Computed values

alpha-Ge, Hg$_{Ge}$, at the measured lattice, charge -1, spin 1/2, about Cs symmetry, nucleus: Hg with 4 Ge at 2.50 to 2.59 Å, part of the defect, 2.59 Å from the atom with the most spin by PBEsol on HSE06 geometries (remark: probably depends on the cell's size; sensitive to the k-mesh; the isotropic part lacks core polarization) => ¹⁹⁹Hg isotropic hyperfine parameter a -71.7 MHz, anisotropic ¹⁹⁹Hg hyperfine constant b (A∥ = a + 2b) 77.3 MHz